First-principles data

binary-encounter-Bethe (BEB) theory on G0W0 levels//ωB97X-D3(BJ) run on gaseous Ta(NtBu)(NMe2), name: (tert-butylimido)(dimethylamido)tantalum (remark: not checked against measurements) finished: Maxwellian electron-impact ionization rate coefficient at Te = 2 eV = 2.9e-15 m³/s, Maxwellian electron-impact ionization rate coefficient at Te = 3 eV = 1.3e-14 m³/s, Maxwellian electron-impact ionization rate coefficient at Te = 5 eV = 5.9e-14 m³/s, Maxwellian electron-impact ionization rate coefficient at Te = 10 eV = 2.4e-13 m³/s
binary-encounter-Bethe (BEB) theory on G0W0 levels//ωB97X-D3(BJ) run on gaseous InFBr2, name: dibromofluoroindium (remark: not checked against measurements) finished: Maxwellian electron-impact ionization rate coefficient at Te = 2 eV = 2.6e-16 m³/s, Maxwellian electron-impact ionization rate coefficient at Te = 3 eV = 2.5e-15 m³/s, Maxwellian electron-impact ionization rate coefficient at Te = 5 eV = 1.7e-14 m³/s, Maxwellian electron-impact ionization rate coefficient at Te = 10 eV = 8.9e-14 m³/s
binary-encounter-Bethe (BEB) theory on G0W0 levels//ωB97X-D3(BJ) run on gaseous CuF, name: copper monofluoride (remark: not checked against measurements) finished: Maxwellian electron-impact ionization rate coefficient at Te = 2 eV = 1e-16 m³/s, Maxwellian electron-impact ionization rate coefficient at Te = 3 eV = 9e-16 m³/s, Maxwellian electron-impact ionization rate coefficient at Te = 5 eV = 6e-15 m³/s, Maxwellian electron-impact ionization rate coefficient at Te = 10 eV = 3.1e-14 m³/s
binary-encounter-Bethe (BEB) theory on G0W0 levels//ωB97X-D3(BJ) run on gaseous As(OH)2, name: dihydroxoarsenic (remark: not checked against measurements) finished: Maxwellian electron-impact ionization rate coefficient at Te = 2 eV = 3.2e-16 m³/s, Maxwellian electron-impact ionization rate coefficient at Te = 3 eV = 2e-15 m³/s, Maxwellian electron-impact ionization rate coefficient at Te = 5 eV = 1.1e-14 m³/s, Maxwellian electron-impact ionization rate coefficient at Te = 10 eV = 5.4e-14 m³/s
binary-encounter-Bethe (BEB) theory on G0W0 levels//ωB97X-D3(BJ) run on gaseous GaBr3(NHMe2), name: tribromo(dimethylamine)gallium (remark: not checked against measurements) finished: Maxwellian electron-impact ionization rate coefficient at Te = 2 eV = 7.8e-16 m³/s, Maxwellian electron-impact ionization rate coefficient at Te = 3 eV = 6.2e-15 m³/s, Maxwellian electron-impact ionization rate coefficient at Te = 5 eV = 3.8e-14 m³/s, Maxwellian electron-impact ionization rate coefficient at Te = 10 eV = 1.8e-13 m³/s
binary-encounter-Bethe (BEB) theory on G0W0 levels//ωB97X-D3(BJ) run on gaseous NH2Br, name: bromoamine (remark: not checked against measurements) finished: Maxwellian electron-impact ionization rate coefficient at Te = 2 eV = 2.1e-16 m³/s, Maxwellian electron-impact ionization rate coefficient at Te = 3 eV = 1.7e-15 m³/s, Maxwellian electron-impact ionization rate coefficient at Te = 5 eV = 1.1e-14 m³/s, Maxwellian electron-impact ionization rate coefficient at Te = 10 eV = 5.2e-14 m³/s
binary-encounter-Bethe (BEB) theory on G0W0 levels//ωB97X-D3(BJ) run on gaseous CHI3, name: triiodomethane (remark: not checked against measurements) finished: Maxwellian electron-impact ionization rate coefficient at Te = 2 eV = 1.1e-15 m³/s, Maxwellian electron-impact ionization rate coefficient at Te = 3 eV = 7.5e-15 m³/s, Maxwellian electron-impact ionization rate coefficient at Te = 5 eV = 4.1e-14 m³/s, Maxwellian electron-impact ionization rate coefficient at Te = 10 eV = 1.7e-13 m³/s
binary-encounter-Bethe (BEB) theory on G0W0 levels//ωB97X-D3(BJ) run on gaseous HfCpCl3, name: trichloro(cyclopentadienyl)hafnium (remark: not checked against measurements) finished: Maxwellian electron-impact ionization rate coefficient at Te = 2 eV = 5.8e-16 m³/s, Maxwellian electron-impact ionization rate coefficient at Te = 3 eV = 5.2e-15 m³/s, Maxwellian electron-impact ionization rate coefficient at Te = 5 eV = 3.5e-14 m³/s, Maxwellian electron-impact ionization rate coefficient at Te = 10 eV = 1.8e-13 m³/s
binary-encounter-Bethe (BEB) theory on G0W0 levels//ωB97X-D3(BJ) run on gaseous B(vinyl)2, name: divinylboron (remark: not checked against measurements) finished: Maxwellian electron-impact ionization rate coefficient at Te = 2 eV = 9.7e-16 m³/s, Maxwellian electron-impact ionization rate coefficient at Te = 3 eV = 4.9e-15 m³/s, Maxwellian electron-impact ionization rate coefficient at Te = 5 eV = 2.3e-14 m³/s, Maxwellian electron-impact ionization rate coefficient at Te = 10 eV = 1e-13 m³/s
binary-encounter-Bethe (BEB) theory on G0W0 levels//ωB97X-D3(BJ) run on gaseous GeMe2(OH)2, name: dihydroxydimethylgermane (remark: not checked against measurements) finished: Maxwellian electron-impact ionization rate coefficient at Te = 2 eV = 1.8e-16 m³/s, Maxwellian electron-impact ionization rate coefficient at Te = 3 eV = 1.9e-15 m³/s, Maxwellian electron-impact ionization rate coefficient at Te = 5 eV = 1.5e-14 m³/s, Maxwellian electron-impact ionization rate coefficient at Te = 10 eV = 8.5e-14 m³/s
binary-encounter-Bethe (BEB) theory on G0W0 levels//ωB97X-D3(BJ) run on gaseous CuCp(C2H4), name: (cyclopentadienyl)(ethylene)copper (remark: not checked against measurements) finished: Maxwellian electron-impact ionization rate coefficient at Te = 2 eV = 1e-15 m³/s, Maxwellian electron-impact ionization rate coefficient at Te = 3 eV = 5.9e-15 m³/s, Maxwellian electron-impact ionization rate coefficient at Te = 5 eV = 3.2e-14 m³/s, Maxwellian electron-impact ionization rate coefficient at Te = 10 eV = 1.5e-13 m³/s
binary-encounter-Bethe (BEB) theory on G0W0 levels//ωB97X-D3(BJ) run on gaseous ClF2, name: chlorine difluoride (remark: not checked against measurements) finished: Maxwellian electron-impact ionization rate coefficient at Te = 2 eV = 2.6e-17 m³/s, Maxwellian electron-impact ionization rate coefficient at Te = 3 eV = 3.7e-16 m³/s, Maxwellian electron-impact ionization rate coefficient at Te = 5 eV = 3.6e-15 m³/s, Maxwellian electron-impact ionization rate coefficient at Te = 10 eV = 2.6e-14 m³/s
binary-encounter-Bethe (BEB) theory on G0W0 levels//ωB97X-D3(BJ) run on gaseous CH3Cl, name: chloromethane (remark: not checked against measurements) finished: Maxwellian electron-impact ionization rate coefficient at Te = 2 eV = 1.1e-16 m³/s, Maxwellian electron-impact ionization rate coefficient at Te = 3 eV = 1.1e-15 m³/s, Maxwellian electron-impact ionization rate coefficient at Te = 5 eV = 8.1e-15 m³/s, Maxwellian electron-impact ionization rate coefficient at Te = 10 eV = 4.5e-14 m³/s
binary-encounter-Bethe (BEB) theory on G0W0 levels//ωB97X-D3(BJ) run on gaseous SnH3Et, name: ethyltrihydridotin (remark: not checked against measurements) finished: Maxwellian electron-impact ionization rate coefficient at Te = 2 eV = 2.8e-16 m³/s, Maxwellian electron-impact ionization rate coefficient at Te = 3 eV = 2.5e-15 m³/s, Maxwellian electron-impact ionization rate coefficient at Te = 5 eV = 1.7e-14 m³/s, Maxwellian electron-impact ionization rate coefficient at Te = 10 eV = 8.7e-14 m³/s
binary-encounter-Bethe (BEB) theory on G0W0 levels//ωB97X-D3(BJ) run on gaseous Ga(SiH3), name: (silyl)gallium (remark: not checked against measurements) finished: Maxwellian electron-impact ionization rate coefficient at Te = 2 eV = 8.7e-16 m³/s, Maxwellian electron-impact ionization rate coefficient at Te = 3 eV = 4.7e-15 m³/s, Maxwellian electron-impact ionization rate coefficient at Te = 5 eV = 2.2e-14 m³/s, Maxwellian electron-impact ionization rate coefficient at Te = 10 eV = 8.7e-14 m³/s
binary-encounter-Bethe (BEB) theory on Hartree-Fock orbitals with an ωB97M-V threshold run on gaseous Nb(CF3)Cl4, name: tetrachloro(trifluoromethyl)niobium (remark: not checked against measurements) finished: Maxwellian electron-impact ionization rate coefficient at Te = 2 eV = 1.6e-16 m³/s, Maxwellian electron-impact ionization rate coefficient at Te = 3 eV = 1.9e-15 m³/s, Maxwellian electron-impact ionization rate coefficient at Te = 5 eV = 1.6e-14 m³/s, Maxwellian electron-impact ionization rate coefficient at Te = 10 eV = 1e-13 m³/s
binary-encounter-Bethe (BEB) theory on G0W0 levels//ωB97X-D3(BJ) run on gaseous AlH(OH)2, name: hydridodihydroxoaluminium (remark: not checked against measurements) finished: Maxwellian electron-impact ionization rate coefficient at Te = 2 eV = 8.9e-17 m³/s, Maxwellian electron-impact ionization rate coefficient at Te = 3 eV = 9.6e-16 m³/s, Maxwellian electron-impact ionization rate coefficient at Te = 5 eV = 7.6e-15 m³/s, Maxwellian electron-impact ionization rate coefficient at Te = 10 eV = 4.4e-14 m³/s
binary-encounter-Bethe (BEB) theory on G0W0 levels//ωB97X-D3(BJ) run on gaseous GaBr3(NCMe), name: (acetonitrile)tribromogallium (remark: not checked against measurements) finished: Maxwellian electron-impact ionization rate coefficient at Te = 2 eV = 8.4e-16 m³/s, Maxwellian electron-impact ionization rate coefficient at Te = 3 eV = 6.5e-15 m³/s, Maxwellian electron-impact ionization rate coefficient at Te = 5 eV = 3.8e-14 m³/s, Maxwellian electron-impact ionization rate coefficient at Te = 10 eV = 1.8e-13 m³/s
binary-encounter-Bethe (BEB) theory on G0W0 levels//ωB97X-D3(BJ) run on gaseous BH2(iPr), name: isopropylborane (remark: not checked against measurements) finished: Maxwellian electron-impact ionization rate coefficient at Te = 2 eV = 1.7e-16 m³/s, Maxwellian electron-impact ionization rate coefficient at Te = 3 eV = 1.8e-15 m³/s, Maxwellian electron-impact ionization rate coefficient at Te = 5 eV = 1.4e-14 m³/s, Maxwellian electron-impact ionization rate coefficient at Te = 10 eV = 7.8e-14 m³/s
binary-encounter-Bethe (BEB) theory on G0W0 levels//ωB97X-D3(BJ) run on gaseous ReH2, name: rhenium dihydride (remark: not checked against measurements; a ground state's spin is unsure) finished: Maxwellian electron-impact ionization rate coefficient at Te = 2 eV = 3.8e-16 m³/s, Maxwellian electron-impact ionization rate coefficient at Te = 3 eV = 2.7e-15 m³/s, Maxwellian electron-impact ionization rate coefficient at Te = 5 eV = 1.5e-14 m³/s, Maxwellian electron-impact ionization rate coefficient at Te = 10 eV = 6.5e-14 m³/s
binary-encounter-Bethe (BEB) theory on G0W0 levels//ωB97X-D3(BJ) run on gaseous NbOBr, name: bromooxoniobium (remark: not checked against measurements) finished: Maxwellian electron-impact ionization rate coefficient at Te = 2 eV = 6.8e-16 m³/s, Maxwellian electron-impact ionization rate coefficient at Te = 3 eV = 4.4e-15 m³/s, Maxwellian electron-impact ionization rate coefficient at Te = 5 eV = 2.3e-14 m³/s, Maxwellian electron-impact ionization rate coefficient at Te = 10 eV = 9.9e-14 m³/s
binary-encounter-Bethe (BEB) theory on G0W0 levels//ωB97X-D3(BJ) run on gaseous PCl2(SMe), name: dichloro(methanethiolato)phosphine (remark: not checked against measurements) finished: Maxwellian electron-impact ionization rate coefficient at Te = 2 eV = 4.7e-16 m³/s, Maxwellian electron-impact ionization rate coefficient at Te = 3 eV = 3.9e-15 m³/s, Maxwellian electron-impact ionization rate coefficient at Te = 5 eV = 2.5e-14 m³/s, Maxwellian electron-impact ionization rate coefficient at Te = 10 eV = 1.3e-13 m³/s
binary-encounter-Bethe (BEB) theory on G0W0 levels//ωB97X-D3(BJ) run on gaseous SnH2(NH3), name: amminedihydridotin (remark: not checked against measurements) finished: Maxwellian electron-impact ionization rate coefficient at Te = 2 eV = 1.1e-15 m³/s, Maxwellian electron-impact ionization rate coefficient at Te = 3 eV = 5.9e-15 m³/s, Maxwellian electron-impact ionization rate coefficient at Te = 5 eV = 2.6e-14 m³/s, Maxwellian electron-impact ionization rate coefficient at Te = 10 eV = 9.5e-14 m³/s
binary-encounter-Bethe (BEB) theory on G0W0 levels//ωB97X-D3(BJ) run on gaseous NsBu2, name: di-sec-butylaminyl radical (remark: not checked against measurements) finished: Maxwellian electron-impact ionization rate coefficient at Te = 2 eV = 4.6e-16 m³/s, Maxwellian electron-impact ionization rate coefficient at Te = 3 eV = 4.2e-15 m³/s, Maxwellian electron-impact ionization rate coefficient at Te = 5 eV = 3e-14 m³/s, Maxwellian electron-impact ionization rate coefficient at Te = 10 eV = 1.7e-13 m³/s
binary-encounter-Bethe (BEB) theory on G0W0 levels//ωB97X-D3(BJ) run on gaseous Ir(CO)(NO), name: carbonyl(nitrosyl)iridium (remark: not checked against measurements) finished: Maxwellian electron-impact ionization rate coefficient at Te = 2 eV = 6.1e-16 m³/s, Maxwellian electron-impact ionization rate coefficient at Te = 3 eV = 4e-15 m³/s, Maxwellian electron-impact ionization rate coefficient at Te = 5 eV = 2.1e-14 m³/s, Maxwellian electron-impact ionization rate coefficient at Te = 10 eV = 9.7e-14 m³/s
binary-encounter-Bethe (BEB) theory on G0W0 levels//ωB97X-D3(BJ) run on gaseous RhH(CO)2, name: dicarbonylhydridorhodium (remark: not checked against measurements) finished: Maxwellian electron-impact ionization rate coefficient at Te = 2 eV = 6.8e-16 m³/s, Maxwellian electron-impact ionization rate coefficient at Te = 3 eV = 4.1e-15 m³/s, Maxwellian electron-impact ionization rate coefficient at Te = 5 eV = 2.1e-14 m³/s, Maxwellian electron-impact ionization rate coefficient at Te = 10 eV = 9.7e-14 m³/s
binary-encounter-Bethe (BEB) theory on G0W0 levels//ωB97X-D3(BJ) run on gaseous MoCl(OEt), name: chloro(ethoxo)molybdenum (remark: not checked against measurements) finished: Maxwellian electron-impact ionization rate coefficient at Te = 2 eV = 7.1e-16 m³/s, Maxwellian electron-impact ionization rate coefficient at Te = 3 eV = 4.8e-15 m³/s, Maxwellian electron-impact ionization rate coefficient at Te = 5 eV = 2.7e-14 m³/s, Maxwellian electron-impact ionization rate coefficient at Te = 10 eV = 1.3e-13 m³/s
binary-encounter-Bethe (BEB) theory on Hartree-Fock orbitals with an ωB97M-V threshold run on gaseous TaCl4(NiPr2), name: tetrachloro(diisopropylamido)tantalum (remark: not checked against measurements) finished: Maxwellian electron-impact ionization rate coefficient at Te = 2 eV = 4.8e-16 m³/s, Maxwellian electron-impact ionization rate coefficient at Te = 3 eV = 4.7e-15 m³/s, Maxwellian electron-impact ionization rate coefficient at Te = 5 eV = 3.6e-14 m³/s, Maxwellian electron-impact ionization rate coefficient at Te = 10 eV = 2.1e-13 m³/s
binary-encounter-Bethe (BEB) theory on G0W0 levels//ωB97X-D3(BJ) run on gaseous TaCl5(NH3), name: amminepentachlorotantalum (remark: not checked against measurements) finished: Maxwellian electron-impact ionization rate coefficient at Te = 2 eV = 5e-16 m³/s, Maxwellian electron-impact ionization rate coefficient at Te = 3 eV = 4.8e-15 m³/s, Maxwellian electron-impact ionization rate coefficient at Te = 5 eV = 3.4e-14 m³/s, Maxwellian electron-impact ionization rate coefficient at Te = 10 eV = 1.8e-13 m³/s
binary-encounter-Bethe (BEB) theory on G0W0 levels//ωB97X-D3(BJ) run on gaseous Sn(acac), name: (acetylacetonato)tin (remark: not checked against measurements) finished: Maxwellian electron-impact ionization rate coefficient at Te = 2 eV = 2e-15 m³/s, Maxwellian electron-impact ionization rate coefficient at Te = 3 eV = 9e-15 m³/s, Maxwellian electron-impact ionization rate coefficient at Te = 5 eV = 3.9e-14 m³/s, Maxwellian electron-impact ionization rate coefficient at Te = 10 eV = 1.6e-13 m³/s
binary-encounter-Bethe (BEB) theory on Hartree-Fock orbitals with an ωB97M-V threshold run on gaseous CrMe2, name: dimethylchromium (remark: not checked against measurements; its ionization threshold is unsure) finished: Maxwellian electron-impact ionization rate coefficient at Te = 2 eV = 6.3e-16 m³/s, Maxwellian electron-impact ionization rate coefficient at Te = 3 eV = 3.7e-15 m³/s, Maxwellian electron-impact ionization rate coefficient at Te = 5 eV = 1.9e-14 m³/s
binary-encounter-Bethe (BEB) theory on G0W0 levels//ωB97X-D3(BJ) run on gaseous MoBr2(CO), name: dibromo(carbonyl)molybdenum (remark: not checked against measurements) finished: Maxwellian electron-impact ionization rate coefficient at Te = 2 eV = 7.6e-16 m³/s, Maxwellian electron-impact ionization rate coefficient at Te = 3 eV = 5.5e-15 m³/s, Maxwellian electron-impact ionization rate coefficient at Te = 5 eV = 3.1e-14 m³/s, Maxwellian electron-impact ionization rate coefficient at Te = 10 eV = 1.4e-13 m³/s